## rhombohedral Cs<sub>2</sub>ZnSe<sub>2</sub>O<sub>6</sub> (R-3m)
r2SCAN+rVV10 results
magnetic moment: 0.00 μ_B/atom